| Compound | Space group | Case | Method | Remark | ⁹¹Zr dipolar hyperfine term T (A∥ = a_iso + 2T) [MHz] |
|---|---|---|---|---|---|
| monoclinic ZrO2 | P21/c | N on O's site next to N on O's site, charge -1, spin 1/2, on the O site with 4 Zr at a mean 2.21 Å and the O site with 4 Zr at a mean 2.21 Å, about Ci symmetry, nucleus: Zr with 5 O at 2.07 to 2.30 Å and 2 N at 2.12 to 2.26 Å, 2.12 Å from the atom with the most spin, mean of 2 alike | DD-PBE0 on HSE06 geometries | this charge is never the stable one; the isotropic part lacks core polarization | -3.09 |
| HZO | #7 | F-on-O substitution complexed with a F-on-O substitution, polar orthorhombic phase, Hf and Zr in alternate (001) planes, charge -1, spin 1/2, on the O site with 1 Hf and 2 Zr at a mean 2.11 Å and the O site with 1 Hf and 2 Zr at a mean 2.11 Å, about C1 symmetry, nucleus: Zr with 5 O at 2.17 to 2.80 Å and 2 F at 2.20 to 2.32 Å, with the most spin | DD-PBE0 on HSE06 geometries | hardly checked against measurements for such a metal; this charge is never the stable one; the orbital term is left out, and may be large; the isotropic part lacks core polarization | -13.2 |